| compound | system | functional | remark | arithmetic mean of the ²H C_Q magnitudes at 24 sites [MHz] | ²H quadrupole coupling e²qQ/h (C_Q), smallest magnitude among 24 sites [MHz] | maximum magnitude of the ²H quadrupolar coupling constant C_Q over 24 sites [MHz] | SD (1σ) of abs(C_Q) for ²H over 24 sites [MHz] | size of the quadrupole coupling C_Q of ²H, mean over the 8 sites where it's bonded to 1 Ga [MHz] | ²H quadrupole coupling constant magnitude C_Q averaged over the 3 sites where the ²H bonds to 1 Ga and 1 Zn [MHz] |
|---|---|---|---|---|---|---|---|---|---|
| amorphous In-Ga-Zn-O (In:Ga:Zn = 1:2:1) | H on metal at an O vacancy holding one H (charge +1) | DFT-r2SCAN | such values missed their lab check, which had only other elements; a learned potential made the glass; some sites include a lasting rearrangement of the glass | 0.068 | 0.041 | 0.089 | 0.013 | 0.074 | 0.074 |